Simulation summary

## the reaction Ir(C2H4)(Cp)* → Ir(C2H4)* + (Cp)* on Ir(111)
harmonic transition-state theory on optB88-vdW//rev-vdW-DF2 results
remark: the same calculation in rev-vdW-DF2 missed its lab check on barriers; the barrier may be far too high, as the path may not begin at the reactant's lowest pose; DFT didn't follow the whole path
log10 of the forward rate constant in s⁻¹ at 200 °C: 5.3
log10 of the forward rate constant in s⁻¹ at 300 °C: 6.6
log10 of the forward rate constant in s⁻¹ at 400 °C: 7.5
common logarithm of the rate constant of the back reaction in s⁻¹ per site, at 300 °C and unit coverages: 2.8

## decomposition CNH* → CN* + H* over Si-terminated PtSi(011), indexed with b < a < c
harmonic transition-state theory on rev-vdW-DF2 results
remark: this method missed its lab check on barriers; the saddle is mainly another motion than the bond's breaking
log10 of the forward rate constant in s⁻¹ at 200 °C: 9.9
log10 of the forward rate constant in s⁻¹ at 300 °C: 10.2
log10 of the forward rate constant in s⁻¹ at 400 °C: 10.5
common logarithm of the rate constant of the back reaction in s⁻¹ per site, at 300 °C and unit coverages: 0.8

## the reaction NH3* → NH2* + H* on Co(0001)
harmonic transition-state theory on r2SCAN+rVV10//rev-vdW-DF2 results
remark: the same calculation in rev-vdW-DF2 missed its lab check on barriers
log10 of the forward rate constant in s⁻¹ at 200 °C: 2.2
log10 of the forward rate constant in s⁻¹ at 300 °C: 4.0
log10 of the forward rate constant in s⁻¹ at 400 °C: 5.3
common logarithm of the rate constant of the back reaction in s⁻¹ per site, at 300 °C and unit coverages: 1.9
log10 of the reaction probability per gas-surface collision at 300 °C: -3.6

## the reaction CHC* → CH* + C* on Al/Ni-terminated NiAl(110)
harmonic transition-state theory on optB88-vdW//rev-vdW-DF2 results
remark: the same calculation in rev-vdW-DF2 missed its lab check on barriers; the saddle has no imaginary mode on a rigid slab
log10 of the forward rate constant in s⁻¹ at 200 °C: -2.1
log10 of the forward rate constant in s⁻¹ at 300 °C: 0.5
log10 of the forward rate constant in s⁻¹ at 400 °C: 2.3
common logarithm of the rate constant of the back reaction in s⁻¹ per site, at 300 °C and unit coverages: 3.2

## HCN(a) → CH(a) + N(a) on CoAl(110)-Al/Co
harmonic transition-state theory on RPBE//rev-vdW-DF2 results
log10 of the forward rate constant in s⁻¹ at 200 °C: -3.6
log10 of the forward rate constant in s⁻¹ at 300 °C: -0.7
log10 of the forward rate constant in s⁻¹ at 400 °C: 1.4
common logarithm of the rate constant of the back reaction in s⁻¹ per site, at 300 °C and unit coverages: 0.0
log10 of the reaction probability per gas-surface collision at 300 °C: -5.2

## splitting of surface-bound SiClF<sub>2</sub> into surface-bound SiF<sub>2</sub> and one chlorine adatom on the nickel/silicon-terminated (010) face of NiSi (b the shortest axis, c the longest)
harmonic transition-state theory on rev-vdW-DF2 results
remark: this method missed its lab check on barriers
log10 of the forward rate constant in s⁻¹ at 200 °C: 11.7
log10 of the forward rate constant in s⁻¹ at 300 °C: 11.9
log10 of the forward rate constant in s⁻¹ at 400 °C: 12.0
common logarithm of the rate constant of the back reaction in s⁻¹ per site, at 300 °C and unit coverages: 8.1

## reaction tmeda* → CH3N(CH2)CH2CH2N(CH3)CH3* + H* on Si-terminated CoSi2(111), tmeda: tetramethylethylenediamine
harmonic transition-state theory on r2SCAN+rVV10//rev-vdW-DF2 results
remark: the same calculation in rev-vdW-DF2 missed its lab check on barriers
log10 of the forward rate constant in s⁻¹ at 200 °C: 2.9
log10 of the forward rate constant in s⁻¹ at 300 °C: 4.6
log10 of the forward rate constant in s⁻¹ at 400 °C: 5.7
common logarithm of the rate constant of the back reaction in s⁻¹ per site, at 300 °C and unit coverages: 4.8
log10 of the reaction probability per gas-surface collision at 300 °C: 0.0

## reaction Al(Me-amd)(CH3)2* → Al(CH3)2* + Me-amd* on Al-terminated θ-CuAl2(001), Me-amd: N,N'-dimethylacetamidinate
harmonic transition-state theory on r2SCAN+rVV10//rev-vdW-DF2 results
remark: the same calculation in rev-vdW-DF2 missed its lab check on barriers
log10 of the forward rate constant in s⁻¹ at 200 °C: 5.2
log10 of the forward rate constant in s⁻¹ at 300 °C: 6.8
log10 of the forward rate constant in s⁻¹ at 400 °C: 7.9
common logarithm of the rate constant of the back reaction in s⁻¹ per site, at 300 °C and unit coverages: 8.9
log10 of the reaction probability per gas-surface collision at 300 °C: 0.0

## the reaction H2* + O* → OH* + H* on Ru(10-15)
harmonic transition-state theory on rev-vdW-DF2 results
remark: this method missed its lab check on barriers
log10 of the forward rate constant in site⁻¹ s⁻¹ at 200 °C and unit coverages: 2.6
log10 of the forward rate constant in site⁻¹ s⁻¹ at 300 °C and unit coverages: 4.2
log10 of the forward rate constant in site⁻¹ s⁻¹ at 400 °C and unit coverages: 5.4
common logarithm of the rate constant of the back reaction in s⁻¹ per site, at 300 °C and unit coverages: 3.0

## reaction Mo(acac)* → Mo* + acac* on Mo(110), acac: acetylacetonate
harmonic transition-state theory on optB88-vdW//rev-vdW-DF2 results
remark: the same calculation in rev-vdW-DF2 missed its lab check on barriers; the barrier may be far too high, as the path may not begin at the reactant's lowest pose
log10 of the forward rate constant in s⁻¹ at 200 °C: 6.8
log10 of the forward rate constant in s⁻¹ at 300 °C: 7.8
log10 of the forward rate constant in s⁻¹ at 400 °C: 8.5
common logarithm of the rate constant of the back reaction in s⁻¹ per site, at 300 °C and unit coverages: 5.8

## surface step NH<sub>3</sub>* + F* → NH<sub>2</sub>* + HF* on the Al/Rh-terminated (110) face of RhAl
harmonic transition-state theory on RPBE//rev-vdW-DF2 results
remark: a lower minimum lies just before the saddle
log10 of the forward rate constant in site⁻¹ s⁻¹ at 200 °C and unit coverages: -0.3
log10 of the forward rate constant in site⁻¹ s⁻¹ at 300 °C and unit coverages: 1.7
log10 of the forward rate constant in site⁻¹ s⁻¹ at 400 °C and unit coverages: 3.1

## the reaction Ti(NH)Cl2* + H* → Ti(NH)Cl* + HCl* on N/Ti-terminated TiN(100)
harmonic transition-state theory on rev-vdW-DF2 results
remark: this method missed its lab check on barriers; the path may rise further; a much lower path may exist; only an estimate, as no saddle converged; a reactant or product has no intact minimum
log10 of the forward rate constant in site⁻¹ s⁻¹ at 200 °C and unit coverages: -15.8
log10 of the forward rate constant in site⁻¹ s⁻¹ at 300 °C and unit coverages: -11.0
log10 of the forward rate constant in site⁻¹ s⁻¹ at 400 °C and unit coverages: -7.6

## AlCl₃(a) → AlCl₂(a) + Cl(a) on the Al-terminated (110) face of Al₃Ta
harmonic transition-state theory on optB88-vdW//rev-vdW-DF2 results
remark: the same calculation in rev-vdW-DF2 missed its lab check on barriers
log10 of the forward rate constant in s⁻¹ at 200 °C: 7.5
log10 of the forward rate constant in s⁻¹ at 300 °C: 8.5
log10 of the forward rate constant in s⁻¹ at 400 °C: 9.2
common logarithm of the rate constant of the back reaction in s⁻¹ per site, at 300 °C and unit coverages: 12.1
log10 of the reaction probability per gas-surface collision at 300 °C: 0.0

## reaction Rh(acac)(CO)* → Rh(CO)* + acac* on Si-terminated MnP-type RhSi(011) (axes b < a < c), acac: acetylacetonate
harmonic transition-state theory on RPBE//rev-vdW-DF2 results
log10 of the forward rate constant in s⁻¹ at 200 °C: 3.5
log10 of the forward rate constant in s⁻¹ at 300 °C: 5.1
log10 of the forward rate constant in s⁻¹ at 400 °C: 6.2
common logarithm of the rate constant of the back reaction in s⁻¹ per site, at 300 °C and unit coverages: 10.7

## elementary step Ta(HCl)(NH)(ad) → Ta(NH)(ad) + HCl(ad) on ε-TaN(10-11) terminated by N atoms
harmonic transition-state theory on r2SCAN+rVV10//rev-vdW-DF2 results
remark: the same calculation in rev-vdW-DF2 missed its lab check on barriers; a lower path, on which other bonds change too, may exist; a reactant or product has no intact minimum; further bonds break past the saddle
log10 of the forward rate constant in s⁻¹ at 200 °C: 6.1
log10 of the forward rate constant in s⁻¹ at 300 °C: 7.3
log10 of the forward rate constant in s⁻¹ at 400 °C: 8.2

## reaction Mo(CH3NCH2)(N(CH3)2)* → Mo(N(CH3)2)* + CH3NCH2* on Si-terminated hexagonal MoSi2(10-11)
harmonic transition-state theory on r2SCAN+rVV10//rev-vdW-DF2 results
remark: the same calculation in rev-vdW-DF2 missed its lab check on barriers; only an estimate, as no saddle converged
log10 of the forward rate constant in s⁻¹ at 200 °C: 11.4
log10 of the forward rate constant in s⁻¹ at 300 °C: 11.6
log10 of the forward rate constant in s⁻¹ at 400 °C: 11.7
common logarithm of the rate constant of the back reaction in s⁻¹ per site, at 300 °C and unit coverages: 7.4

## the reaction SiHCl3* → SiCl3* + H* on Si-terminated Mo5Si3(110)
harmonic transition-state theory on r2SCAN+rVV10//rev-vdW-DF2 results
remark: the same calculation in rev-vdW-DF2 missed its lab check on barriers; the saddle is mainly another motion than the bond's breaking
log10 of the forward rate constant in s⁻¹ at 200 °C: 11.7
log10 of the forward rate constant in s⁻¹ at 300 °C: 11.8
log10 of the forward rate constant in s⁻¹ at 400 °C: 11.8
common logarithm of the rate constant of the back reaction in s⁻¹ per site, at 300 °C and unit coverages: 1.4
log10 of the reaction probability per gas-surface collision at 300 °C: -0.9

## CH<sub>2</sub>C(CH)O* → CH<sub>2</sub>CO* + CH* on Ni(111)
harmonic transition-state theory on RPBE//rev-vdW-DF2 results
log10 of the forward rate constant in s⁻¹ at 200 °C: 8.5
log10 of the forward rate constant in s⁻¹ at 300 °C: 9.4
log10 of the forward rate constant in s⁻¹ at 400 °C: 10.0
common logarithm of the rate constant of the back reaction in s⁻¹ per site, at 300 °C and unit coverages: 6.0

## loss of a C atom from CNH* to the Al/Sc-terminated Al<sub>3</sub>Sc(111) surface, leaving NH* + C*
harmonic transition-state theory on optB88-vdW//rev-vdW-DF2 results
remark: the same calculation in rev-vdW-DF2 missed its lab check on barriers
log10 of the forward rate constant in s⁻¹ at 200 °C: 10.4
log10 of the forward rate constant in s⁻¹ at 300 °C: 10.9
log10 of the forward rate constant in s⁻¹ at 400 °C: 11.2

## reaction Zr(Cp)* + H* → Zr* + CpH* on Si-terminated ZrSi2(021) (axes c < a < b)
harmonic transition-state theory on optB88-vdW//rev-vdW-DF2 results
remark: the same calculation in rev-vdW-DF2 missed its lab check on barriers; only an estimate, as no saddle converged
log10 of the forward rate constant in site⁻¹ s⁻¹ at 200 °C and unit coverages: -24.7
log10 of the forward rate constant in site⁻¹ s⁻¹ at 300 °C and unit coverages: -18.2
log10 of the forward rate constant in site⁻¹ s⁻¹ at 400 °C and unit coverages: -13.5
common logarithm of the rate constant of the back reaction in s⁻¹ per site, at 300 °C and unit coverages: 0.9

## *AlI<sub>2</sub> → *AlI + *I over Cu(111)
harmonic transition-state theory on r2SCAN+rVV10//rev-vdW-DF2 results
remark: the same calculation in rev-vdW-DF2 missed its lab check on barriers; the saddle has no imaginary mode on a rigid slab
log10 of the forward rate constant in s⁻¹ at 200 °C: 12.6
log10 of the forward rate constant in s⁻¹ at 300 °C: 12.6
log10 of the forward rate constant in s⁻¹ at 400 °C: 12.6
common logarithm of the rate constant of the back reaction in s⁻¹ per site, at 300 °C and unit coverages: 11.1

## *Al(C<sub>2</sub>H<sub>5</sub>)<sub>3</sub>F + *TiF<sub>3</sub> → *Al(C<sub>2</sub>H<sub>5</sub>)<sub>2</sub>F + *Ti(C<sub>2</sub>H<sub>5</sub>)F<sub>3</sub> on Al-terminated Al<sub>3</sub>Ti(110)
harmonic transition-state theory on RPBE//rev-vdW-DF2 results
remark: no saddle was found on the path
log10 of the forward rate constant in site⁻¹ s⁻¹ at 200 °C and unit coverages: 8.4
log10 of the forward rate constant in site⁻¹ s⁻¹ at 300 °C and unit coverages: 9.2
log10 of the forward rate constant in site⁻¹ s⁻¹ at 400 °C and unit coverages: 9.7
common logarithm of the rate constant of the back reaction in s⁻¹ per site, at 300 °C and unit coverages: 6.1

## reaction Ir(cyclo[CCH2CH2CHCHCH2CH2CH])* → Ir* + cyclo[CCH2CH2CHCHCH2CH2CH]* on Si-terminated IrSi(011) (axes b < a < c)
harmonic transition-state theory on optB88-vdW//rev-vdW-DF2 results
remark: the same calculation in rev-vdW-DF2 missed its lab check on barriers; only an estimate, as no saddle converged
log10 of the forward rate constant in s⁻¹ at 200 °C: -2.8
log10 of the forward rate constant in s⁻¹ at 300 °C: 0.0
log10 of the forward rate constant in s⁻¹ at 400 °C: 1.9
common logarithm of the rate constant of the back reaction in s⁻¹ per site, at 300 °C and unit coverages: 13.1

## Al(CH<sub>3</sub>)ClF* → AlClF* + CH<sub>3</sub>* on the Al-terminated γ-TiAl (110) surface
harmonic transition-state theory on rev-vdW-DF2 results
remark: this method missed its lab check on barriers
log10 of the forward rate constant in s⁻¹ at 200 °C: 6.5
log10 of the forward rate constant in s⁻¹ at 300 °C: 7.6
log10 of the forward rate constant in s⁻¹ at 400 °C: 8.4
common logarithm of the rate constant of the back reaction in s⁻¹ per site, at 300 °C and unit coverages: 10.4
log10 of the reaction probability per gas-surface collision at 300 °C: 0.0